Simulation summary

According to r2SCAN+U, Sr2FeUO6 (space group P21/c) has a mean net atomic charge of Sr from Bader analysis of 1.63 e, a mean net atomic charge of Fe from Bader analysis of 1.50 e, a mean net atomic charge of U from Bader analysis of 2.91 e and a mean net atomic charge of O from Bader analysis of -1.28 e.

At the r2SCAN level, La3Pt4As4 (space group Immm) shows a mean net atomic charge of La from Bader analysis of 1.66 e, a mean net atomic charge of Pt from Bader analysis of -0.85 e and a mean net atomic charge of As from Bader analysis of -0.39 e.

According to r2SCAN, Y6As3PS2 (space group C2/m) has a mean net atomic charge of Y from Bader analysis of 1.81 e, a mean net atomic charge of As from Bader analysis of -1.90 e, a mean net atomic charge of P from Bader analysis of -1.99 e and a mean net atomic charge of S from Bader analysis of -1.58 e.

According to r2SCAN, TaCoSi (space group P2_1/m) has a mean net atomic charge of Ta from Bader analysis of 1.25 e, a mean net atomic charge of Co from Bader analysis of -0.60 e and a mean net atomic charge of Si from Bader analysis of -0.65 e.

According to r2SCAN+rVV10, BaCeAgSe3 (space group Cmcm) has a mean net atomic charge of Ag from Bader analysis of 0.13 e, a mean net atomic charge of Ba from Bader analysis of 1.47 e, a mean net atomic charge of Ce from Bader analysis of 1.79 e and a mean net atomic charge of Se from Bader analysis of -1.13 e.

At the r2SCAN level, Mg6ZnIn5 (space group P2/m) shows a mean net atomic charge of Mg from Bader analysis of 1.44 e, a mean net atomic charge of Zn from Bader analysis of -1.15 e and a mean net atomic charge of In from Bader analysis of -1.49 e.

According to r2SCAN, Co2MnIn (space group P4/mmm) has a mean net atomic charge of Co from Bader analysis of -0.36 e, a mean net atomic charge of Mn from Bader analysis of 0.50 e and a mean net atomic charge of In from Bader analysis of 0.22 e.

At the r2SCAN level, Y2RuGa3 (space group P6_3/mmc) shows a mean net atomic charge of Y from Bader analysis of 1.53 e, a mean net atomic charge of Ru from Bader analysis of -1.29 e and a mean net atomic charge of Ga from Bader analysis of -0.59 e.

At the r2SCAN level, Li6Au5Cd (space group Immm) shows a mean net atomic charge of Li from Bader analysis of 0.86 e, a mean net atomic charge of Au from Bader analysis of -1.01 e and a mean net atomic charge of Cd from Bader analysis of -0.10 e.

According to r2SCAN, AgPdPt2O6 (space group Cmmm) has a mean net atomic charge of Ag from Bader analysis of 0.95 e, a mean net atomic charge of Pd from Bader analysis of 0.99 e, a mean net atomic charge of Pt from Bader analysis of 1.65 e and a mean net atomic charge of O from Bader analysis of -0.87 e.

According to r2SCAN, NbMn2Pt3 (space group P4/mmm) has a mean net atomic charge of Nb from Bader analysis of 1.19 e, a mean net atomic charge of Mn from Bader analysis of 0.93 e and a mean net atomic charge of Pt from Bader analysis of -1.01 e.

According to r2SCAN, NpSi (space group Cmcm) has a mean net atomic charge of Np from Bader analysis of 1.10 e and a mean net atomic charge of Si from Bader analysis of -1.10 e.